DFT results

1. (11-20) alpha-germanium telluride surface [No. 160], 6.3-Å-thick slab: PET-OMAD-S (machine-learned potential) specific surface energy 0.51 J m-2
2. (110) fcc palladium surface, 9.8-Å-thick slab: PBE specific surface energy 1.60 J m-2 [experiment: Pd (fcc, Fm-3m): mean surface energy = 2.1 J/m²]
3. ZrTiO4 (zirconium titanate) [No. 51], (100) facet, 7.8-Å-thick slab: LDA (remark: doubtful: it includes the strain energy of another functional's geometry) specific surface energy 0.94 J m-2
4. NaBiS2 (sodium bismuth sulfide) [No. 43], (010) facet, 11.6-Å-thick slab: PBEsol specific surface energy 0.32 J m-2
5. NiAs-type BiNi [P63/mmc], (10-10) surface, 10.7 Å film: PET-OMat-S (machine-learned potential) specific surface energy 0.77 J m-2
6. (001) MoAl12 surface [No. 204], 11.3-Å-thick slab: rev-vdW-DF2 (remark: doubtful: it includes the strain energy of another functional's geometry) specific surface energy 1.35 J m-2
7. Ti2ZrCN2 [I4/mmm], (110) surface, 6.6 Å film: r2SCAN specific surface energy 1.25 J m-2
8. (110) HfTiGe2Si2 surface [No. 22], 4.3-Å-thick slab: PBE (remark: doubtful: it includes the strain energy of another functional's geometry) specific surface energy 1.65 J m-2